Br_Se in 2H-niobium diselenide (on 1 of 16 sublattice sites) was studied in HSE06+D3(BJ) (remark: doubtful: the cells may differ in a second way, such as a distortion that only some of them made, so their differences needn't come from the stated change), where its substitution energy E_sub equals -0.92 eV.

A slab cut parallel to the (110) plane of AlRh₂Ta (thickness ~10 Å, In replacing the outermost Al atoms) was studied in DFT (PBEsol), where its ⟨dNN⟩ equals 2.613 Å, its vertical height h between the lowest and highest atoms equals 9.210 Å and its separation between a replacement atom and the closest atom in the rest of the thin film equals 2.754 Å.

Cu₆Ir (P1̄, triclinic) was studied in DFT (r2SCAN), where its lattice parameter along the a axis equals 2.574 Å, its b-axis lattice constant equals 4.454 Å, its c lattice constant equals 7.659 Å, its ρ equals 11.37 g/cm3, its ⟨dNN⟩ equals 2.522 Å and its mean nearest-neighbour (NN) distance of iridium for a coordination number of 12 equals 2.596 Å.

Within hybrid DFT (HSE06), the (101) facet of CoPt (I4₁/amd, tetragonal) (thickness t = 10.0 Å) (remark: doubtful: the cells may be in different spin or electronic states, so their differences needn't come from the stated change) is found to have a net magnetic moment μ of 1.32 Bohr magnetons per atom.